Be$_2$InGa$_3$Sn$_2$As$_8$(001) surface (P-4) / r2SCAN / γ$_{surf}$ 0.9 J/m2
ZrCu(102) surface (P4/nmm) / r2SCAN / γ$_{surf}$ 1.8 J/m2
MgAl2Te4 (Pmm2), (122) surface / r²SCAN+rVV10 / γ$_{surf}$ 0.5 J/m2
KLiMgSbP(001) surface (P4/nmm) / r²SCAN+rVV10 / γ$_{surf}$ 0.5 J/m2
Mg$_2$TeS(103) surface (I-42d) / r²SCAN+rVV10 / γ$_{surf}$ 0.7 J/m2
BaPb$_4$Se$_5$(100) surface (I4/m) / r²SCAN+rVV10 / γ$_{surf}$ 0.4 J/m2
Cs$_3$ReO$_5$(001) surface (P2$_1$2$_1$2$_1$) / r2SCAN / γ$_{surf}$ 0.2 J/m2
CoNi$_2$Be$_3$(10-10) surface (P-3m1), no spin / r2SCAN / γ$_{surf}$ 3.2 J/m2